crystal & space group & case & theory & γ$_{surf}$ [J m-2] \\
\hline
NdMg$_{12}$ & I4/mmm & (301) surface plane & DFT-r2SCAN & 0.87 \\